Ba2AuSb, slab model of the (110) surface, about 12 Å thick, orientation given in the ordered crystal's axes, with arsenic in place of the outermost antimony by r2SCAN meta-GGA => ionisation energy 2.95 eV
orthorhombic MnAu5Cu6 (001) [Immm], slab thickness = 5.9 Å by DFT (PBEsol) => surface energy per unit area 1.40 J m⁻²
tetragonal Hg2Zn5Te7 [I-4m2], point defect Cd_Zn (site 1 of 3), 1 in every 10 substituted by HSE06 hybrid DFT => calculated largest gap near E_F 1.141 eV, calculated highest occupied to lowest unoccupied eigenvalue gap 1.141 eV
LuCu2Si2 [I4/mmm], (100) surface, 7.7 Å film by HSE06 hybrid DFT => calculated band gap 0.00 eV; vs observed: bulk LuCu2Si2 (I4/mmm): band gap 0 eV (a metal, no gap)
tetragonal In3Ga2N5 [I-4m2], point defect Al_Ga, 1 in every 10 substituted by WC (remark: doubtful: it includes the strain energy of another functional's geometry) => substitution energy -1.75 eV
monoclinic zinc sulphide (ZnS) [Cm], point defect Co_Zn (site 2 of 5), 1 in every 15 substituted by HSE06 hybrid DFT => calculated largest gap near E_F 3.240 eV, calculated highest occupied to lowest unoccupied eigenvalue gap 3.240 eV, total spin magnetic moment of the cell 3 μ_B, largest on-site spin moment 2.594 μ_B; vs observed: undoped ZnS (phase not stated): band gap 3.68 eV (bulk, approximate value)
monoclinic InAl3N4 [Pm], point defect V_N× (site 3 of 8), 32-atom supercell by r2SCAN meta-GGA => maximum atomic displacement in the host lattice 0.337 Å
orthorhombic Ge2Si5C [Amm2], point defect H_i×, 32-atom cell, chemical potentials of the pure elements by HSE06 hybrid DFT (remark: doubtful: it includes the strain energy of another functional's geometry) => formation energy -0.77 eV
rhombohedral RbScTl2I6 [R3], point defect Sc_Tl× (site 2 of 2), 30-atom supercell by r2SCAN meta-GGA => total spin magnetic moment of the cell 2 μ_B, largest on-site spin moment 0.604 μ_B
monoclinic Hg3ZnS4 (010) [Cm], slab thickness = 4.0 Å by HISS+SOC => electron affinity χ 3.78 eV
HfTiSe3Te [P21/m], Ta substituting for Ti, 1 in 4 by r2SCAN meta-GGA (remark: doubtful: it includes the strain energy of another functional's geometry) => substitution energy 1.20 eV
hexagonal Co4NiCu [P-6], point defect Mn_Cu, 1 in every 6 substituted by r2SCAN meta-GGA (remark: doubtful) => total spin magnetic moment of the cell 50.26 μ_B
RhPCl2 [P3m1] by r2SCAN+rVV10 => calculated lowest direct band-gap energy E_dir 2.412 eV
tetragonal TiPt2Cu (100) [I4/mmm], slab thickness = 3.9 Å by DFT (PBEsol) => vacuum work function 5.12 eV
monoclinic BaCaFeN2 (010) [C2/m], slab thickness = 4.9 Å by r2SCAN meta-GGA (remark: not the ground state) => surface energy per unit area 0.60 J m⁻²
trigonal Ca2PbI6 [P-31m], point defect H_i×, 27-atom supercell by HSE06+SOC (remark: doubtful) => calculated largest gap near E_F 1.956 eV